Computed values

[r2SCAN+rVV10] hydroxylated monoclinic HfO2(-111), with 2.3 terminal OH and 2.3 bridging OH per nm², reaction O-H* + SiH(NMe2)3 → O-SiH(NMe2)2* + HNMe2 (first ligand exchange), 1.31 nm² cell (remark: this method missed its lab check on barriers; a higher saddle may lie on the way): activation barrier (from the adsorbed state) = 0.44 eV, transition-state energy (relative to the separated reactants) = -0.87 eV
[harmonic transition-state theory on rev-vdW-DF2] dissociation of adsorbed C2H5 into adsorbed C2H4 and H on Si/Ti-terminated C54 TiSi2(131) (a < b < c setting) (remark: this method missed its lab check on barriers): log10 of the forward rate constant in s⁻¹ (200 °C) = 8.0, log10 of the forward rate constant in s⁻¹ (300 °C) = 9.0, log10 of the forward rate constant in s⁻¹ (400 °C) = 9.7, log10 of the backward rate constant in s⁻¹ (300 °C, per site at unit coverages) = 9.7
[BEEF-vdW on rescaled rev-vdW-DF2 geometries] Ta_Ru in Ru(10-11) (site depth 4.4 Å) (remark: the same calculation in rev-vdW-DF2 missed its lab check on pure metals): substitution energy (Ta taken from solid Ta, Ru returned to solid Ru) = -0.79 eV
[r2SCAN+rVV10 on rescaled rev-vdW-DF2 geometries] Mo substituting for one Co atom at a depth of 1.9 Å in Co/Si-terminated CoSi2(110), Mo relaxes off the site (remark: the same calculation in rev-vdW-DF2 missed its lab check on pure metals; metastable, as the impurity lies lower away from the site; reference state: metastable, as the impurity lies lower away from the site): segregation energy (from the like site 3.8 Å deep, negative if this site is favored) = -0.50 eV
[HSE] HfO4Si in I41/amd, tetragonal, interstitial Pt diffusion, path: the lowest for long-range travel along one line, charge 0 (remark: not checked against measurements): migration barrier = 0.76 eV, migration volume (positive if pressure raises the barrier) = 1.8 Å³, slope of the migration barrier with tensile biaxial strain in the (001) plane = -67 meV/%, slope of the migration barrier with tensile strain under uniaxial stress along [100] (minimum over orientations) = -39 meV/%, slope of the migration barrier with tensile strain under uniaxial stress along [100] (maximum over orientations) = -25 meV/%
[HSE06 band edges on the r2SCAN+rVV10 line-up] a shorted capacitor of wurtzite ZnO (0001) between RuAl(110) electrodes, 8 cation planes thick, CsCl-type RuAl strained to fit the film, abrupt single-domain model (remark: this method missed its lab check; the electrode is strained by up to 6.2%; an electrode reconstructed; carriers spilled into the film in r2SCAN+rVV10, so barriers and fields reflect a pinned band edge, not the interface): electron barrier (interface that the polarization points away from) = -0.57 eV, electron barrier (interface that the polarization points toward) = 0.66 eV, hole barrier (interface that the polarization points away from) = 3.12 eV, hole barrier (interface that the polarization points toward) = 1.89 eV
[HSE06 ΔSCF on r2SCAN geometries] a-In–Ga–Zn–O with cation ratio In:Ga:Zn = 1:1:2, Zn atom (neighbours O at 1.92, 1.96, 2.06 and 2.09 Å; nearest metal Zn at 2.95 Å; 2.49 Å from the defect) at interstitial H (charge +1; as a hydroxyl; nearest metals Zn at 2.4 Å, Zn at 2.4 Å, Zn at 2.5 Å, In at 2.7 Å and Zn at 2.8 Å) (remark: not checked against measurements; a learned potential made the glass; includes a lasting rearrangement of the glass; without the cell's charged background, about 0.2 eV higher per unit of positive charge): core-level Zn 2p binding-energy shift (relative to its element's mean in the defect-free film) = 0.09 eV
[r²SCAN] a-In–Ga–Zn–O with cation ratio In:Ga:Zn = 2:3:1, Ga atom (bonded to 4 O; 3.77 Å from the defect) at an O vacancy (charge +2; the missing O was bonded to 2 In, 1 Ga and 1 Zn; nearest metals In at 2.0 Å, Zn at 2.0 Å, In at 2.4 Å, Ga at 2.6 Å and Ga at 3.6 Å) (remark: such values missed their lab check; a learned potential made the glass): quadrupole coupling C_Q of ⁷¹Ga = -10.9 MHz, field-gradient asymmetry η = 0.29